We ran HSE12s on monoclinic Si₄GeSn₃ (P2) and found that its bulk modulus is 70 GPa.